Computed values

Crystal, Case, Functional, Remark, p contribution to the site's PAW-sphere spin magnetisation [electrons]
low quartz (silicon dioxide), "defect pair of a Sn dopant on a Si site and a F dopant on an O site (SnSi–FO), charge 0, spin 1/2, about C1 symmetry, nucleus: O with 1 Si at 1.59 Å and 1 Sn at 1.93 Å, 1.93 Å from the atom with the most spin", HSE06, -, 0.085
sapphire (aluminium oxide), "O interstitial (O_i), charge +2, spin 1, about C1 symmetry, nucleus: O with 4 Al at 1.87 to 2.02 Å, 2.19 Å from the atom with the most spin", HSE06, "a lower, rearranged state exists; the ground state is unsure", 0.155